DFT results

HSE06-D3(BJ)//r2SCAN+rVV10 gives the reaction O-H* + HfCl4 → O-HfCl3* + HCl at a full inhibitor layer of benzoic acid (bound by PhCOOH + OH* → C7H5O2* + H2O; 3.4 per nm²), less one molecule per cell, on amorphous SiO2 with 4.1 OH per nm² (1.45 nm² cell) (remark: not checked against measurements; one patch of a glass that a learned potential made; the slab has a lower form) a TS energy relative to separated reactants of -0.47 eV, an energy barrier with respect to the adsorbed state of 1.15 eV, a change in transition-state energy due to the inhibitor (inhibited − uninhibited, most favorable site on each) of 0.27 eV, a reaction energy from the separated reactants to the adsorbed products of -0.48 eV and a reaction energy from the separated reactants to the separated products of -0.73 eV.
r2SCAN+rVV10 gives the reaction C2H5S* + H2 → C2H6S + H* at a full inhibitor layer of diethyl sulfide (bound by Et2S → C2H5S* + C2H5*; 2.5 per nm²) on clean (0001) surface of ruthenium (supercell area of 1.57 nm²) (remark: this method missed its lab check on layers' densities and losses; the reference surface relaxed to a lower form) a TS energy relative to separated reactants of 0.85 eV, a reaction energy from the separated reactants to the adsorbed products of 0.75 eV, a reaction energy from the separated reactants to the separated products of 1.74 eV and a gaseous product desorption energy of 0.99 eV.
rev-vdW-DF2//r2SCAN+rVV10 gives the reaction MoCl5 → MoCl5* (between the inhibitors) at a full inhibitor layer of butanethiol (bound by BuSH → C4H9S* + ½ H2; 5.9 per nm²), less one molecule per cell, on bare Cu(100) (1.01 nm² cell) (remark: not checked against measurements; the inhibitors move aside, over an unknown barrier; the reference layer relaxed to a lower form; the top may be a constrained point on the way into the layer) a TS energy relative to separated reactants of -0.97 eV.
optB88-vdW//r2SCAN+rVV10 gives the reaction O-[C4H12NSi]* + Hf(NEtMe)4 → O-Hf(NEtMe)3* + [C4H12NSi]NEtMe (Hf(NEtMe)4 = tetrakis(ethylmethylamido)hafnium) at a full inhibitor layer of bis(dimethylamino)dimethylsilane (bound by SiMe2(NMe2)2 + H* → SiC4H12N* + C2H7N; 1.7 per nm²) on amorphous HfO2 with 6.7 OH per nm² (1.19 nm² cell) (remark: not checked against measurements; a higher saddle may lie on the way; from a constrained structure, not a true saddle; one patch of a glass that a learned potential made; other bonds change too; the true top may be higher) a TS energy relative to separated reactants of 0.61 eV.